Calculated properties

r2SCAN+rVV10 run on YLaTe₃ (space group No. 70) finished: volume per atom = 37.3 Å³/atom
r2SCAN run on Co2Rh4AsP2 (space group I4mm) finished: volume per atom = 13.5 Å³/atom
r2SCAN run on AgLuTe₂ (space group No. 156) finished: volume per atom = 31.1 Å³/atom
r2SCAN run on Cu₃Zr₄Ge₈ (space group No. 111) finished: volume per atom = 17.3 Å³/atom